Simulation summary

With DFT-r2SCAN, we obtain for CrB-type NbB a N(E) within ~0.2 eV of EF of 0.231 states/eV per atom, a mean Fermi velocity ⟨vF⟩ of 6.121 10⁵ m/s, a free-carrier plasma energy averaged over all directions of 4.934 eV and a directionally averaged resistivity–mean free path product of 14.09 10⁻¹⁶ Ω m².
With HSE12, we obtain for Mo3In [P4/mmm] a N(E) within ~0.2 eV of EF of 0.376 states/eV per atom and a mean Fermi velocity ⟨vF⟩ of 5.197 10⁵ m/s.
With r²SCAN-L, we obtain for AgIn [I4_1/amd, No. 141] a N(E) within ~0.2 eV of EF of 0.345 states/eV per atom and a mean Fermi velocity ⟨vF⟩ of 11.16 10⁵ m/s.
With DFT-HSE06, we obtain for CoRh2Pt [I-4m2, No. 119] (in the RuRh2Pt lattice) a N(E) within ~0.2 eV of EF of 0.599 states/eV per atom, a spin polarization near EF of 29.62 % and a maximum atom-resolved spin moment of 2.486 Bohr magnetons.
Calculations on Ge2SSeTe2 [P3m1, No. 156] with rVV10 yield a N(E) within ~0.2 eV of EF of 0.735 states/eV per atom.
Calculations on WPd3 [P6_3/mmc, No. 194] with DFT (LDA) yield a N(E) within ~0.2 eV of EF of 0.742 states/eV per atom.
With DFT (LDA), we obtain for Sc2ZnAl3 [R-3m] a N(E) within ~0.2 eV of EF of 0.737 states/eV per atom.
With DFT-HSE06, we obtain for HfW5Ga2 [P-4m2, No. 115] (remark: doubtful) a N(E) within ~0.2 eV of EF of 0.254 states/eV per atom.